1. FeMn2Ge (space group P4/mmm, tetragonal): r2SCAN germanium electric field gradient (V_zz) 2.44 ×10²¹ V/m², germanium electric field gradient (EFG) asymmetry parameter 0.43, magnitude of the Ge quadrupole coupling constant 11.6 MHz, highest NQR transition frequency for Ge 1.90 MHz